Relaxed structures from a DFT study of the aqueous cleavage of the In-O bond of InF2(H2O)-OIn(OH)2(H2O) (a cluster model of In2O3) by H3PO4; 3 further explicit waters

They can include metastable forms and fragments. Learned potentials proposed many of the starting structures.

The reactants' complex (2 F, 15 H, 2 In, 12 O and 1 P atoms, singlet), relaxed in B3LYP-D4 in a continuum of water:
32
pbc="F F F"
O -0.703 -0.915 2.479
In -0.353 -2.1 0.63
O -0.426 -3.961 1.453
O 1.541 -1.164 0.276
O -1.9 -0.925 -0.231
In -1.538 0.616 -1.636
O -2.183 1.983 -0.017
F -2.978 1.234 -2.913
F -0.759 -0.868 -2.925
O 1.938 0.934 1.653
P 0.929 2.072 1.591
O 1.31 3.132 2.763
O 0.987 2.915 0.328
O -0.501 1.566 1.876
O 0.287 1.735 -1.795
O -0.283 -2.975 -1.447
O 1.859 -0.424 -2.319
H 1.042 1.139 -2.02
H -0.49 -3.884 2.417
H -2.511 -0.612 0.456
H 1.694 -0.304 0.829
H 1.708 -0.935 -0.676
H -1.533 1.875 0.77
H -0.612 0.088 2.283
H -2.164 2.921 -0.268
H 0.559 2.231 -0.923
H 2.631 -0.599 -2.878
H -0.079 -1.118 3.195
H 0.572 -3.368 -1.688
H -0.459 -2.253 -2.109
H 1.34 2.728 3.646
H 1.075 -0.763 -2.799

The products' complex (2 F, 15 H, 2 In, 12 O and 1 P atoms, singlet), relaxed in B3LYP-D4 in a continuum of water:
32
pbc="F F F"
O -1.293 -1.343 -2.091
In 0.024 -2.132 -0.439
O 0.449 -3.796 -1.55
O -1.615 -1.874 0.805
O 1.445 -0.541 -0.836
In -1.389 1.817 0.218
O 0.562 2.689 -0.363
F -2.492 3.499 0.419
F -1.661 1.23 -1.774
O -0.513 1.27 2.04
P 0.923 0.808 2.403
O 1.391 1.756 3.624
O 0.96 -0.587 2.975
O 1.858 1.045 1.216
O -2.874 0.291 0.695
O 1.283 -2.573 1.367
O 0.847 1.337 -2.714
H -2.381 -0.636 0.736
H 1.045 -4.376 -1.052
H 1.239 0.069 -1.591
H -1.358 -2 1.732
H 0.809 2.429 -1.283
H 1.21 2.189 0.224
H -0.902 -1.454 -2.973
H -0.132 1.311 -2.752
H -3.578 0.207 0.031
H 1.635 0.046 -0.037
H -1.485 -0.371 -1.998
H 1.201 -1.798 2.025
H 2.229 -2.664 1.166
H 1.396 2.702 3.401
H 1.167 1.45 -3.622

An intermediate (2 F, 15 H, 2 In, 12 O and 1 P atoms, singlet), relaxed in B3LYP-D4 in a continuum of water:
32
pbc="F F F"
O -0.408 -0.322 2.827
In -0.322 -1.958 1.284
O -0.515 -3.399 2.702
O 1.601 -1.238 0.586
O -1.615 -0.717 0.168
In -0.911 1.156 -0.666
O -1.953 0.499 -2.577
F -2.59 2.256 -0.227
F 0.784 0.118 -1.477
O 0.128 1.663 1.162
P 1.617 2.124 1.295
O 1.654 3.06 2.617
O 2.51 0.955 1.645
O 2.016 2.954 0.091
O 0.098 2.899 -1.645
O -0.398 -3.35 -0.484
O -0.451 -1.845 -2.707
H 0.9 3.047 -1.035
H -0.519 -4.27 2.277
H -2.462 -0.586 0.623
H 1.968 -0.447 1.112
H 1.416 -0.823 -0.301
H -1.801 1.089 -3.335
H -0.229 0.513 2.298
H -1.603 -0.385 -2.845
H -0.433 3.711 -1.599
H -0.078 -2.214 -3.522
H 0.291 -0.375 3.499
H 0.339 -3.981 -0.529
H -0.409 -2.863 -1.358
H 1.181 3.901 2.505
H 0.196 -1.171 -2.383

An intermediate (2 F, 15 H, 2 In, 12 O and 1 P atoms, singlet), relaxed in B3LYP-D4 in a continuum of water:
32
pbc="F F F"
O 0.25 1.342 -3.249
In -0.207 1.611 -0.993
O -0.621 3.595 -1.364
O -2.321 0.887 -1.322
O 0.215 -0.465 -0.934
In -0.671 -2.044 0.241
O -0.536 2.007 1.183
F -2.428 -1.646 -0.852
F -1.344 -3.826 1.013
O 0.573 0.187 2.677
P 1.695 -0.692 2.112
O 1.098 -1.966 1.468
O 2.595 -1.219 3.35
O 2.674 0.043 1.228
O 1.971 1.871 -0.471
O 0.283 -3.386 -1.348
O -1.673 -0.929 1.93
H 0.746 0.528 -3.441
H -2.435 -0.094 -1.14
H 2.093 -1.745 3.994
H -2.989 1.35 -0.79
H -1.47 2.01 1.446
H -0.074 1.333 1.779
H -0.195 -4.216 -1.516
H 1.173 -0.609 -0.973
H 0.771 2.064 -3.639
H -0.904 -0.457 2.374
H 2.165 2.742 -0.09
H 2.256 1.181 0.222
H 0.377 -2.955 -2.215
H -2.278 -0.232 1.627
H -0.788 3.728 -2.309

The products' complex (2 F, 15 H, 2 In, 12 O and 1 P atoms, singlet), relaxed in B3LYP-D4 in a continuum of water:
32
pbc="F F F"
O -2.084 -2.087 -0.475
In 0.138 -2.459 -0.49
O 0.411 -0.976 -1.932
O 2.309 -2.417 0.119
O -0.018 -1.67 1.554
In -1.254 1.793 0.325
O -1.071 1.154 -1.797
F -2.488 0.136 0.713
F -2.842 3.014 -0.109
O 0.516 0.74 0.864
P 2.012 1.026 0.46
O 2.061 0.899 -1.139
O 2.376 2.461 0.773
O 2.883 -0.052 1.073
O -1.406 2.395 2.51
O 0.086 3.6 0.137
O -0.079 -4.459 -0.799
H -0.783 1.905 3.073
H 0.56 -1.35 -2.814
H -0.916 -1.723 1.921
H 2.572 -1.509 0.498
H -1.932 1.022 -2.224
H -0.557 0.284 -1.9
H -2.462 -2.052 -1.369
H 0.788 -4.889 -0.745
H -2.283 2.258 2.908
H 0.181 -0.681 1.429
H -2.287 -1.199 -0.045
H 1.029 3.313 0.36
H 0.116 3.974 -0.759
H 1.519 0.128 -1.491
H 2.907 -2.579 -0.628

The reactants' complex (2 F, 15 H, 2 In, 12 O and 1 P atoms, singlet), relaxed in B3LYP-D4 in a continuum of water:
32
pbc="F F F"
O -1.037 -0.552 2.349
In -0.304 -1.971 0.751
O -1.065 -3.579 1.752
O 1.639 -1.204 0.829
O -1.388 -0.712 -0.566
In -0.41 0.477 -2.072
O -1.077 2.212 -0.823
F 0.173 1.715 -3.6
F 0.127 -1.328 -3.008
O 1.977 2.554 0.527
P 1.284 2.094 1.776
O 1.548 3.211 2.892
O -0.209 1.836 1.633
O 1.973 0.808 2.4
O -2.461 0.525 -3.078
O 0.268 -3.111 -1.147
O 1.611 0.514 -1.183
H -3.014 -0.247 -2.869
H -0.852 -4.39 1.266
H -2.048 -0.188 -0.086
H 2.317 -1.896 0.833
H 1.87 -0.03 1.82
H -0.766 2.105 0.131
H -0.736 0.385 2.131
H -0.725 3.064 -1.128
H -2.431 0.573 -4.049
H 1.775 1.352 -0.664
H -0.691 -0.752 3.234
H 0.221 -2.486 -1.93
H -0.338 -3.843 -1.348
H 1.06 3.071 3.722
H 1.708 -0.21 -0.492

An intermediate (2 F, 15 H, 2 In, 12 O and 1 P atoms, singlet), relaxed in B3LYP-D4 in a continuum of water:
32
pbc="F F F"
O -0.749 2.879 -1.733
In 0.325 3.115 0.217
O 0.729 5.102 0.132
O -1.542 2.317 1.023
O 1.536 1.441 -0.192
In 1.097 -0.51 0.694
O 1.041 2.923 2.342
F 1.264 0.376 2.581
F 2.997 -1.224 0.43
O 0.22 -1.117 -1.287
P -1.218 -0.599 -1.01
O -1.126 -0.151 0.484
O -2.237 -1.818 -1.12
O -1.719 0.47 -1.94
O -1.038 -3.882 0.107
O 0.487 -2.402 1.72
O 0.767 -3.707 -1.863
H -1.117 1.937 -1.843
H -1.489 1.311 0.862
H -1.924 -2.63 -0.632
H -1.631 2.445 1.982
H 1.178 1.945 2.528
H 1.894 3.357 2.505
H -0.093 -3.001 1.166
H 1.63 1.329 -1.152
H -0.178 3.041 -2.502
H 0.599 -2.735 -1.77
H -1.429 -4.729 0.37
H -0.401 -4.064 -0.635
H 1.24 -2.944 2.007
H 0.476 -3.933 -2.759
H 0.412 5.459 -0.712

An intermediate (2 F, 15 H, 2 In, 12 O and 1 P atoms, singlet), relaxed in B3LYP-D4 in a continuum of water:
32
pbc="F F F"
O -0.842 2.184 -1.887
In 0.306 2.486 0.036
O -0.426 4.356 0.492
O -1.511 1.536 0.926
O 1.388 0.708 -0.417
In 1.03 -1.236 0.465
O 1.36 2.197 2.024
F 1.247 -0.36 2.353
F 2.944 -1.92 0.179
O 0.12 -1.871 -1.487
P -1.304 -1.348 -1.182
O -1.209 -0.95 0.328
O -2.342 -2.553 -1.323
O -1.809 -0.247 -2.074
O -1.387 -4.602 0.168
O 0.507 -3.171 1.473
O 2.083 3.497 -1.037
H -1.196 1.239 -1.975
H -1.478 0.542 0.737
H -2.067 -3.351 -0.797
H -1.553 1.633 1.891
H 0.924 2.664 2.755
H 1.337 1.221 2.254
H -0.165 -3.722 0.988
H 1.448 0.606 -1.38
H -0.299 2.341 -2.677
H 2.561 2.91 -1.648
H -2.016 -5.028 0.774
H -1.027 -5.324 -0.374
H 1.272 -3.749 1.628
H 1.848 4.284 -1.558
H 0.258 5.025 0.342
